Computed values

According to rev-vdW-DF2, the reaction dmap* → CH3N(CH3)CHCH(CH3)O* + H* on Si-terminated NiSi2(111) (dmap: 1-dimethylamino-2-propoxide) (remark: not checked against measurements) has a reaction energy for separately adsorbed reactants and products of 0.61 eV. According to rev-vdW-DF2//r2SCAN+rVV10, the reaction CH3* + H* → CH4(g) (recombinative desorption) at the two atoms of one dimer (Ga-CH3 and P-H) on otherwise clean mixed-dimer GaP(001)-(2×4) surface (2.36 nm² supercell) (remark: not checked against measurements; the surface rearranged as it relaxed) has an E_rxn to fully separated products of 0.06 eV, a ΔE_rxn (adsorbed products, before desorption) of -0.04 eV and a desorption energy E_des (gaseous product) of 0.10 eV. According to RPBE//rev-vdW-DF2, the dissociation of adsorbed SiHCH3 into adsorbed SiCH3 and H on the Co/Si-terminated CoSi2(110) surface (remark: not checked against measurements) has a reaction energy for separately adsorbed reactants and products of -0.35 eV. According to RPBE//rev-vdW-DF2, scission of surface-bound CF3C(O)O into surface-bound CF3 and CO2 on Rh(111) (remark: not checked against measurements) has a reaction energy for separately adsorbed reactants and products of -0.07 eV.